Simulation summary

When the Au(100) surface carrying 5.9 adsorbed sulfur atoms per nm², with no termination before adsorption (surface area of 1.34 nm² per cell) is calculated with rev-vdW-DF2//r²SCAN+rVV10 (remark: a rebuilt layer, which a real surface needn't reach; r2SCAN+rVV10 missed its lab check on level shifts), the work function is 5.65 eV and the shift in work function (ΔΦ) caused by the surface modification is 0.34 eV. We ran rev-vdW-DF2//r²SCAN+rVV10 on the Ag(111) surface carrying 27.8 adsorbed oxygen atoms per nm², with no termination before adsorption (surface area of 0.86 nm² per cell) (remark: a rebuilt layer, which a real surface needn't reach; r2SCAN+rVV10 missed its lab check on level shifts; the slab may be too thin) and found that its work function is 5.76 eV and its shift in work function (ΔΦ) caused by the surface modification is 1.03 eV.